First-principles data

| Compound | System | Method | Remark | net Rh deposition per ALD cycle at 300 °C [atoms/nm²] |
|---|---|---|---|---|
| Rh(C₂H₄)₂(acac)/purge/B₂H₆/purge cycle for thermal ALD of Rh on Rh(111) | doses: 10 Pa for 2 s then 100 Pa for 10 s, with 5 s purges, acac: acetylacetonate | a mean-field microkinetic model on r2SCAN+rVV10//rev-vdW-DF2 (worse than guessing on published processes) | this model missed its lab check; the model has no sink for the precursor's carbon, so any that stays limits growth; saturation is unsure, as dense layers rebuild the surface; the slab's lower magnetic state isn't used; no growth of Rh, with solid B favoured; that may be false, as this functional puts deposition too far uphill; not yet steady | 0.00 |